Simulation summary

IrTaBa2O6 (space group P4/mmm), +1.5% biaxial strain in the (001) plane | r²SCAN | electronic DOS in a window of about ±0.2 eV centered on the Fermi energy: 0.155 states/eV per atom | strain energy Es: 7.193 meV atom⁻¹ | direction-averaged in-plane stress σip (positive for tension): 5.788 GPa
CoPtOSe (space group R3m) | GGA-PBEsol (remark: doubtful) | electronic DOS in a window of about ±0.2 eV centered on the Fermi energy: 0.476 states/eV per atom
Si2CGe (space group P3m1) | GGA-PBEsol | electronic DOS in a window of about ±0.2 eV centered on the Fermi energy: 0.168 states/eV per atom
CsCl-type CdAu | GGA-PBEsol | electronic DOS in a window of about ±0.2 eV centered on the Fermi energy: 0.242 states/eV per atom | avg. Fermi velocity vF: 15.22 10⁵ m/s